r2SCAN+rVV10 gives the orthorhombic Hg2MgK2S4(0 1 0) surface in Ibam a γ_surf of 0.36 J m⁻².
r²SCAN predicts that orthorhombic WVKCs4O4F8 in Pmm2 has a computed band gap E_g of 3.55 eV.
r²SCAN gives Cu2ZnSiSe2S2 in C2 a computed band gap E_g of 1.24 eV.
r²SCAN gives the (101) surface of ThHfO4 in I41/a a γ_surf of 1.26 J m⁻².
r2SCAN+rVV10 predicts that monoclinic TlLi3F6 in P2_1/c has a bulk modulus B_0 of 56 GPa.
r²SCAN gives tetragonal ReRu2CrSr3NaO16 in P-4m2 a modulus of elasticity in shear of 18 GPa and an elastic modulus (E) of 48 GPa.
band alignment (HSE06, as a correction to r2SCAN+rVV10) gives the orthorhombic CdSiN2(1 0 0) surface in Pna2_1 (against: water) a HSE06 driving force for photocatalytic H₂ evolution at pH 7 of 0.99 eV, a HSE06 driving force for water oxidation at pH 7 of 0.79 eV and a minimum HSE06 band-edge margin of the lowest-energy surface for straddling the water redox potentials at neutral pH of 0.79 eV.
r²SCAN gives the tetragonal TiThO4(0 0 1) surface in I4_1/a an ionisation energy of 7.04 eV.
r2SCAN+rVV10 predicts that monoclinic GaLa9Se11 in C2 has a ρ of 6.48 g/cc, a ΔE vs. competing phases of 26 meV atom⁻¹ and an atomisation energy per atom of 5.57 eV/atom.
r²SCAN predicts that the orthorhombic GaNi2La2(1 1 0) surface in Immm (spin polarization neglected) has a work function Φ of 2.34 eV.
r²SCAN predicts that monoclinic Ti4LuGd3O14 in C2 (remark: the magnetic order is undecided) has a net magnetization of 0.32 Bohr magnetons per atom.
r²SCAN gives Cu2MgGeSe4 in I-42m a ρ of 4.96 g/cc, a ΔE vs. competing phases of 18 meV atom⁻¹ and an atomisation energy per atom of 3.52 eV/atom.
r²SCAN gives hexagonal VMn4N5 in P6_3/mmc a largest site-resolved magnetic moment of 3.22 μ_B, a net magnetization of 0.00 T, an abs(P(E_F)) of 0.00 % and a magnetic energy difference ΔE = E_other − E_FM (lowest-energy other order) of -111 meV per magnetic atom.
r2SCAN+U predicts that PbZnIn4V6O24 in C2/m has a formation energy of -2.11 eV/atom.
HSE06 gives tetragonal MgCu2Sr4Te2Se2F4 in P-4m2 a computed band gap E_g of 2.11 eV.
PBE0 gives triclinic CuSr6Ba23O30 in P1 (remark: the magnetic order is undecided) a largest site-resolved magnetic moment of 0.66 μ_B.
r2SCAN+rVV10 gives CsKAgSeBr in Cmc21 a net magnetization of 0.00 Bohr magnetons per atom.
HSE06 predicts that La2YO4Br in P4/mmm has a computed band gap E_g of 3.73 eV.
r²SCAN predicts that α-calcium silicon nitride has a ρ of 3.33 g/cc, a ΔE vs. competing phases of 17 meV atom⁻¹ and an atomisation energy per atom of 5.51 eV/atom.
r²SCAN gives monoclinic In2KCsF6 in Pc an atomic volume of 19.8 Å³ per atom.
r²SCAN predicts that a neutral N vacancy in K2HfZr3N6 in Amm2 (N-rich) has a formation enthalpy of 3.87 eV.
PBEsol gives cubic Ga2Ge2O7 in Fd-3m a computed smallest valence-to-conduction band separation at the same k-point of 1.09 eV.
RPBE gives monoclinic FeTb2Si2 in C2/m (compare: elements) (remark: 4f moments left out) a maximum atomic moment m_max at the RPBE level of 1.61 μ_B.
r2SCAN+rVV10 predicts that rhombohedral ScAg3Sb2S6 in R3 has a net magnetization of 0.00 Bohr magnetons per atom.
r²SCAN predicts that the cubic Al3GaAu2(2 1 1) surface in Pn-3m has a γ_surf of 1.30 J m⁻².
HSE06, as a correction to r2SCAN+rVV10 gives the orthorhombic Re2HfN6(1 1 0) surface in Pbcn (remark: about 1.6 eV more on a face of like energy) a HSE06 ionisation potential (IP) for the lowest-energy facet of 6.90 eV and an EA (HSE06) of 4.94 eV.
r²SCAN predicts that Zn2Ge3Ta2O13 in P-1 has a net magnetization of 0.00 Bohr magnetons per atom.
r²SCAN gives Y4N2Po3 in C2/m a ρ of 6.89 g/cc, a ΔE vs. competing phases of 49 meV atom⁻¹ and an atomisation energy per atom of 5.20 eV/atom.
HSE06+D3 predicts that triclinic Ge2As2S6ClF in P-1 has an atomic volume of 24.0 Å³ per atom.
r²SCAN gives tetragonal Bi2Pb2Cu in P4bm a computed band gap E_g of 0.00 eV.
r2SCAN+rVV10 gives cubic TlHg4Rb7Te4 in P-43m a net magnetization of 0.00 Bohr magnetons per atom.
r²SCAN gives orthorhombic PdCe4O9 in Fmmm a formation energy of -3.23 eV/atom.